{"formula": "amorphous Ga-Zn oxide (Ga:Zn = 1:1)", "case": "O atom (bonded to 2 Ga and 1 Zn; 2.65 Å from the defect) at an O vacancy holding one H (charge -1; as H on metal; the missing O was bonded to 2 Ga and 2 Zn; nearest metals Ga at 1.7 Å, Zn at 2.1 Å, Ga at 2.3 Å, Zn at 2.4 Å and Zn at 2.8 Å)", "xc": "HSE06 on r2SCAN geometries", "remark": "such values missed their lab check; a learned potential made the glass; it may ionize in a larger cell; metals trap two of the electrons; the sign means little, as η is near 1", "¹⁷O quadrupolar coupling constant C_Q [MHz]": -4.68}
{"formula": "single Se atom on free-standing graphene, divacancy with 4 rim C → O substitutions", "xc": "transition-state theory on RPBE-D3(0) on r2SCAN+rVV10 geometries", "remark": "not checked against measurements; bonds of the sheet break open; the atom probably desorbs more easily than it passes; rough, by a factor of ten or more; no tunnelling", "common logarithm of the rate per second of passage over the barrier through the sheet, from where it lands, at 25 °C": -24.9, "common logarithm of the rate per second of passage over the barrier through the sheet, from where it lands, at 400 °C": -4.4}
{"formula": "bare NiAl(110)", "case": "Nb atom (bonded to 5 Cl, and to Ni of the surface) of intact adsorbed NbCl5, coverage 1.08 per nm²", "xc": "RPBE ΔSCF on r2SCAN+rVV10 geometries", "remark": "not checked against measurements; about the mean of a spin-split line; less sure for a transition metal in a compound", "shift in Nb 3d5/2 core ionisation energy (binding energy plus adsorbate-free surface work function) relative to niobium attached to 5 Cl in NbCl5 gas [eV]": -5.52}
{"formula": "HI on CO/Rh(111) at a precoverage of 9.9 CO/nm²", "case": "lateral cell area: 1.01 nm²", "xc": "rev-vdW-DF2", "remark": "the layer rearranges into a higher form than its reference, and a lower one may exist", "net Bader charge of the adsorbate [e]": 0.37, "change in work function due to adsorption [eV]": -0.38, "highest-frequency harmonic mode of the adsorbate [cm^-1]": 2011}
{"formula": "OH-terminated α-cristobalite SiO2(101) bearing 4.9 single Si–OH groups per square nanometer", "case": "surface O atom (bonded to H and Si, and to Sr of the adsorbate; 0.1 Å above the adsorbate-free surface's top heavy atom; one of 2 alike) beside reacted Sr(C5Me5)2 (split into C10H15Sr (on O) and C10H16 (with H from the slab, with no bond to the surface)), areal coverage of 0.61 per square nanometer", "xc": "r2SCAN on r2SCAN+rVV10 geometries", "remark": "other products may be lower", "ground-state q_Bader(O) [e]": -1.49, "final-state Bader charge of O, including the core-hole charge [e]": -0.86, "initial-state O 1s CLS range over like atoms (max − min) [eV]": 0.06}
{"formula": "zircon-type hafnium silicate", "case": "nearest-neighbor Si(Hf)–Si(Hf) pair, in the q = 0 charge state", "xc": "r²SCAN", "remark": "such values missed their lab check", "initial-state O 1s core-level binding-energy shift relative to the perfect crystal, averaged over 2 atoms 1.3 Å from the defect center [eV]": -0.17, "initial-state O 1s core-level binding-energy shift relative to the perfect crystal, averaged over 2 atoms 2.4 Å from the defect center [eV]": 0.28, "oxygen 1s initial-state chemical shift in binding energy, referenced to the perfect lattice and averaged over the 2 atoms in the lower-valued of 2 distinct sets lying 2.8 Å from the centre of the defect [eV]": -1.29, "O 1s BE(defective) − BE(pristine), initial state only, 2-atom mean for the higher-valued of 2 kinds of site at 2.8 Å from the defect centre [eV]": 0.84, "initial-state O 1s core-level binding-energy shift relative to the perfect crystal, averaged over 2 atoms 3.4 Å from the defect center [eV]": 0.27, "oxygen 1s initial-state chemical shift in binding energy, referenced to the perfect lattice and averaged over the 2 atoms in the lower-valued of 2 distinct sets lying 3.7 Å from the centre of the defect [eV]": -1.01}
{"formula": "La atom inserted into amorphous Al3O3N", "case": "total charge +2, EF halfway between the band edges, sample mean over cells with the metal at each cell's lowest-energy site", "xc": "r2SCAN+rVV10 on r2SCAN geometries", "remark": "not checked against measurements; a learned potential made the glass; charge or spin leaves the guest in some cells", "dissolution energy relative to bulk La [eV]": -1.41, "E_sol (ref. free La atom) [eV]": -5.63}
{"formula": "silver", "sg": "Fm-3m, cubic", "case": "solute Hf atoms", "xc": "PBEsol on r2SCAN geometries", "remark": "the same calculation in r2SCAN missed its lab check on differences between solutes", "Q_vac (equilibrium, from the most stable site) [eV]": 2.05}
{"formula": "ZnSnO3 glass", "case": "reaction Sn-O + NH3 → Sn-NH2 + H-O of one molecule with one Sn-O bond, lowest among the bonds of this kind examined", "xc": "r2SCAN on r2SCAN+rVV10 geometries", "remark": "the same calculation in r2SCAN+rVV10 missed its lab check on reaction energies; a learned potential made the glass; the search is unsure in glasses with a metal; may be too high, as the bonds picked for it gave no value; the attacked bond doesn't fully break; includes a lasting rearrangement of the glass", "overall reaction energy from the free gas molecule and guest-free glass to the product (negative if downhill) [eV]": 0.70}
{"formula": "w-aluminum nitride", "case": "nearest-neighbor Sc(Al)–Ca(Al) pair, in the q = -1 charge state", "xc": "r²SCAN", "Al Bader charge (mean of 2 atoms, 4.4 Å from defect centre) [e]": 2.40}
{"formula": "cleavage of adsorbed Si2H6 into 2 surface-bound SiH3 fragments on the Si-terminated (210) facet of HfSi (unit cell with b < c < a)", "xc": "optB88-vdW//rev-vdW-DF2", "remark": "not checked against measurements; an adsorbate has partly split", "energy change of the surface reaction, each species adsorbed on its own [eV]": 0.00}
{"formula": "beta-gallium oxide", "case": "nearest-neighbor Zn(Ga)–Be(Ga) pair, charge-state-specific ground-state geometry", "xc": "HSE", "remark": "the supercell may bias an open shell's anisotropy; not checked against measurements", "lowest of the three principal elastic dipole components, charge -1, Fermi level pinned to the VBM (positive = lattice dilation) [eV]": -5.1, "middle eigenvalue of the elastic dipole tensor, charge state -1, EF at the valence band maximum (positive for lattice expansion) [eV]": -4.4, "maximum principal elastic dipole, charge -1, EF − E_VBM = 0 (positive for expansion) [eV]": -1.4}
{"formula": "orthorhombic Sb2Se3", "sg": "Pnma", "case": "S on Se's site, on the 4c site with 3 Sb neighbours at a mean 2.76 Å", "xc": "DD-RSH-CAM", "remark": "a charge may not be stable", "(2+/0) transition level above the valence band [eV]": 0.05, "(2+/0) transition level below the conduction band [eV]": 1.32}
{"formula": "cobalt disilicide", "sg": "Fm-3m, cubic", "case": "vacancy-mediated Rh diffusion, begun from Rh on an Si site and an Si vacancy, lowest pair configuration with Rh relocated to an Co site", "xc": "optB86b-vdW on r2SCAN geometries", "remark": "the same calculation in r2SCAN missed its lab check; an upper bound; a lower path may be missing", "activation energy for diffusion with a frozen-in vacancy concentration [eV]": 1.38}
{"formula": "tungsten disilicide", "sg": "I4/mmm, tetragonal", "case": "V_Si–F complex, F coordination: 1 W + 4 Si", "xc": "RPBE on rescaled r2SCAN geometries", "remark": "not checked against measurements", "vacancy trapping energy of interstitial fluorine neglecting zero-point energy (positive when trapping is favorable) [eV]": 4.13, "F–vacancy binding energy (relative to interstitial F, positive for attraction, with r2SCAN ZPE correction) [eV]": 4.15}
{"formula": "amorphous Al2O3 on amorphous SiO2", "case": "interstitial H (charge -1; 2.2 Å into the amorphous Al2O3 from the interface; nearest its centre are H at 0.0 Å, Al at 1.7 Å and Al at 1.9 Å) in a stack", "xc": "PBEsol on HSE06 geometries", "remark": "atoms' shifts narrowly missed their lab check; one small model of the interface; includes a wider rearrangement of the stack", "initial-state Al 2p core-electron binding energy shift (ΔCEBE) induced by the defect on one atom lying 3.2 Å from its centre, the lower in value of 2 classes at that radius [eV]": -0.67, "initial-state Al 2p BE shift due to the defect for the atom with the higher of 2 distinct values 3.2 Å from its center [eV]": -0.52}
{"formula": "zirconium silicate", "sg": "I4_1/amd, tetragonal", "case": "Be(Zr) center", "xc": "HSE", "nearest-neighbor Be-O distance (charge state -2) [Å]": 1.56, "Δr(Be) from the lattice site, q = -2 [Å]": 1.14}
{"formula": "O vacancy in the interface region of nitrided SiO2 on Si(001)", "case": "0.9 Å on the Si side of interface 1, site bonded to 2 Si atoms", "xc": "HSE", "remark": "one site in one model; one charge is only metastable; this method missed its lab check", "E − Ev of Si for the vertical -2 → -1 transition [eV]": 1.17, "relaxation energy after the vertical transition from charge -2 to -1 [eV]": 0.35, "configuration coordinate displacement ΔQ for the -1/-2 transition [amu^½ Å]": 2.4}
{"formula": "hydroxylated α-Al2O3 substrate, (0001) face, bridging OH site density 15.3 nm⁻²", "case": "reaction O-AlEt2* + H2O2 → O-AlEt(OEt)* + H2O (oxidant's insertion; following O-H* + AlEt3 → O-AlEt2* + C2H6; the grafted Al is bonded to one O and one OH of the surface), lateral cell area of 1.37 nm²", "xc": "r2SCAN+rVV10", "QTAIM (Bader) charge of the reacting Al atom at the transition state [e]": 2.51, "QTAIM (Bader) charge of the reacting C atom at the transition state [e]": -0.47, "QTAIM (Bader) charge of the reacting H atom at the transition state [e]": 0.61}
{"formula": "O_i in low-density a-InGaZnO4 (ρ = 4.75 g/cm³)", "case": "where the defect of charge 0 is a peroxide species, first O coordinated to Ga at 1.91 Å and Zn at 2.03 Å, second to Ga at 1.89 Å and Zn at 2.20 Å, EF at the bottom of the conduction band, with respect to 1/2 O2", "xc": "DD-PBE0", "remark": "a learned potential made the glass; not checked against measurements, and a related check on crystals missed; one site in one model; a lower form exists", "energy required to form the defect in charge state 0 [eV]": 0.99}
{"formula": "bare tetragonal SrTiO3(001), TiO2-ended", "case": "ordered monolayer of the sulfonic acid C12H26O3S (R-SO3H → RSO3* + H*, R = dodecyl, H* on a surface anion), coverage 4.95 molecules nm⁻², 3 per surface cell", "xc": "rev-vdW-DF2", "remark": "this kind of calculation missed its lab check; such changes were mostly too negative", "surface-dipole contribution to the work function change on coating (vacuum-level step, no band bending) [eV]": -0.23}
{"formula": "lone NO molecule on free-standing monolayer h-BN with a 10-atom double-hexagon pore, one H bonded to each of its 8 edge atoms", "case": "the relaxed defect's two sides differ, and one is called the upper, in its physisorption well on the upper side on the way in", "xc": "r2SCAN+rVV10", "N-O bond length in the molecule [Å]": 1.158, "maximum displacement d_max of any atom in the sheet [Å]": 0.44, "M_tot (spin) [μB]": 1}
{"formula": "clean In0.5Ga0.5As(110) surface", "case": "etch step COF2(g) → COF (on 1 As) + F (on 1 In) (COF2 breaking its C-F bond), 1.46 nm² slab model", "xc": "RPBE//r2SCAN+rVV10", "remark": "not checked against measurements; the adsorbed state is a chemically bound adduct; the alloy is an ordered stand-in; the path starts from an adduct", "binding energy of the reactant to the surface (negative if bound) [eV]": 0.21}
{"formula": "4H-silicon carbide", "case": "nearest-neighbor V(Si)–P(Si) pair, charge-state-specific ground-state geometry", "xc": "r²SCAN", "remark": "not checked against measurements", "(-/2-) double acceptor level above the valence band [eV]": 2.00, "pressure dependence of the (-1/-2) level above EV, d(ET − EV)/dP [meV/GPa]": 6, "rate of change with pressure of EC − ET for the (-1/-2) level [meV/GPa]": -4}